Simulation summary

DFT (PBEsol) gives a (001)-oriented surface of LiBeAs (space group P4/nmm) (film 18.2 angstroms in thickness) (remark: doubtful: it includes the strain energy of another functional's geometry) a surface energy of 0.4 J/m². revPBE predicts that the (11-20) surface of Zr2Rh2BiSb (space group R3m) (6.8 Å film) (remark: doubtful: it includes the strain energy of another functional's geometry) has a surface energy of 1.3 J/m². r2SCAN meta-GGA predicts that the (100) surface of CuBiOTe (space group P4/nmm) (4.0 Å film) (remark: doubtful: it includes the strain energy of another functional's geometry) has a surface energy of 0.3 J/m². DFT (PBE) predicts that the (10-10) surface of LaNiZn (space group P-62m) (6.2 Å film) (remark: doubtful: it includes the strain energy of another functional's geometry) has a surface energy of 1.4 J/m². DFT (PBEsol) gives the (11-20) surface of Ge3C (space group R3m) (3.6 Å film) a surface energy of 0.6 J/m². DFT (PBEsol) predicts that a (100)-oriented surface of PtPdSi (space group I4̄m2) (film 10.1 angstroms in thickness) (remark: doubtful) has a surface energy of 1.5 J/m². DFT (PBE) gives a (101̄0)-oriented surface of δ′-niobium nitride (film 5.1 angstroms in thickness) a surface energy of 2.2 J/m². DFT-LDA predicts that the (100) surface of MgCu2O3 (space group Pmmn) (8.0 Å film) (remark: doubtful: it includes the strain energy of another functional's geometry) has a surface energy of 1.3 J/m². optB86b-vdW predicts that a (110)-oriented surface of CoCuAl (space group F4̄3m) (film 3.9 angstroms in thickness) (remark: doubtful: it includes the strain energy of another functional's geometry) has a surface energy of 1.5 J/m². DFT-LDA predicts that a (010)-oriented surface of ordered GaAs₀.₂Sb₀.₈ (space group Cm) (film 4.3 angstroms in thickness) (remark: doubtful: it includes the strain energy of another functional's geometry) has a surface energy of 0.6 J/m². PET-OMAD-S (machine-learned potential) predicts that a (001)-oriented surface of BaHgPb (space group C2/m) (film 18.3 angstroms in thickness) has a surface energy of 0.4 J/m². MACE-MPA-0 (machine-learned potential) gives a (112̄0)-oriented surface of NiHg₂CdPb₂ (space group R3̄m) (film 7.0 angstroms in thickness) a surface energy of 0.4 J/m². DFT (PBE) gives a (0001)-oriented surface of WPb₂ (space group P6₂22) (film 5.0 angstroms in thickness) (remark: doubtful: it includes the strain energy of another functional's geometry) a surface energy of 0.3 J/m². MACE-MPA-0 (machine-learned potential) gives a (101̄0)-oriented surface of wurtzite lithium chloride (film 13.6 angstroms in thickness) a surface energy of 0.2 J/m². EAM (force field) gives a (111)-oriented surface of fcc cobalt (film 8.1 angstroms in thickness) a surface energy of 2.3 J/m². Experimentally, Co (Fm-3m) has a mean surface energy of 1.95 J/m² (solid-vapour, near melting point). MACE-MPA-0 (machine-learned potential) predicts that the (110) surface of B2 IrAl (space group Pm-3m) (4.2 Å film) has a surface energy of 2.1 J/m². DFT (PBEsol) predicts that a (010)-oriented surface of ordered Sc₀.₇₅Al₀.₂₅N (space group C2/m) (film 4.6 angstroms in thickness) has a surface energy of 3.1 J/m². PET-OMAD-S (machine-learned potential) gives the (10-10) surface of hcp Zn (space group P63/mmc) (13.8 Å film) a surface energy of 0.8 J/m². In experiments on Zn (P63/mmc), the mean surface energy is 0.83 J/m² (solid-vapor, at the melting point). DFT-LDA predicts that a (100)-oriented surface of rutile tin dioxide (space group P4₂/mnm) (film 7.2 angstroms in thickness) (remark: doubtful: it includes the strain energy of another functional's geometry) has a surface energy of 1.5 J/m². DFT (PBEsol) gives a (112̄0)-oriented surface of Li₂ZnSi₃ (space group P3m1) (film 8.1 angstroms in thickness) (remark: doubtful: it includes the strain energy of another functional's geometry) a surface energy of 1.0 J/m². DFT (PBE) gives a (010)-oriented surface of ordered Ta₀.₅Nb₀.₅ (space group Cmme) (film 7.0 angstroms in thickness) a surface energy of 2.3 J/m². PET-OMat-S (machine-learned potential) predicts that a (101̄0)-oriented surface of Zr₂CN (space group R3̄m) (film 3.8 angstroms in thickness) has a surface energy of 2.4 J/m². r2SCAN meta-GGA predicts that the (11-20) surface of InBP2 (space group P3m1) (3.6 Å film) has a surface energy of 0.1 J/m². PET-OMat-S (machine-learned potential) gives a (010)-oriented surface of ZnSiPAs (space group Cc) (film 7.7 angstroms in thickness) a surface energy of 0.7 J/m². DFT (PBEsol) gives a (010)-oriented surface of Li₂SbNbO₆ (space group Amm2) (film 10.0 angstroms in thickness) a surface energy of 0.2 J/m². r²SCAN+D3(BJ)-ATM predicts that a (010)-oriented surface of Al₂GeSiO₇ (space group Cm) (film 3.9 angstroms in thickness) (remark: doubtful: the cell's symmetry or starting geometry may have kept it from a lower structure) has a surface energy of 2.5 J/m². PBE+D3 predicts that the (10-11) surface of AgAl (space group R-3m) (5.1 Å film) (remark: doubtful: it includes the strain energy of another functional's geometry) has a surface energy of 1.2 J/m². PBE+D3 gives a (110)-oriented surface of zinc-blende aluminum nitride (film 15.5 angstroms in thickness) (remark: doubtful: it includes the strain energy of another functional's geometry) a surface energy of 2.6 J/m². DFT-LDA gives the (100) surface of NbCrN (space group P4/nmm) (7.5 Å film) (remark: doubtful: it includes the strain energy of another functional's geometry) a surface energy of 3.6 J/m². DFT (PBE) gives a (010)-oriented surface of YTlBr₄ (space group Cmmm) (film 20.9 angstroms in thickness) (remark: doubtful: it includes the strain energy of another functional's geometry) a surface energy of 0.0 J/m². PET-OMAD-S (machine-learned potential) predicts that a (101̄0)-oriented surface of Sn₃SeTe₂ (space group P3̄m1) (film 11.4 angstroms in thickness) has a surface energy of 0.4 J/m². r²SCAN+SOC predicts that a (010)-oriented surface of Ta₂Mo₂AsP₃ (space group Cm) (film 8.3 angstroms in thickness) (remark: doubtful: it includes the strain energy of another functional's geometry) has a surface energy of 2.5 J/m².